Calculations on Si on La's site next to interstitial O in hexagonal La2O3 in P-3m1 (charge 0, spin 1/2, about C1 symmetry) with PBEsol on HSE06 geometries (remark: this charge is never the stable one) yield a sum of La atomic spin populations of 0.01 electrons, a sum of O atomic spin populations of 0.99 electrons and a sum of Si atomic spin populations of 0.00 electrons.
With DD-PBE0 on HSE06 geometries, we obtain for La on Zr's site next to N on O's site in ZrSiO4 in I41/amd (charge +1, spin 1/2, about C1 symmetry) (remark: a lower, rearranged state exists) a sum of La atomic spin populations of 0.02 electrons, a sum of N atomic spin populations of 0.68 electrons, a sum of O atomic spin populations of 0.29 electrons, a sum of Si atomic spin populations of 0.01 electrons and a sum of Zr atomic spin populations of 0.01 electrons.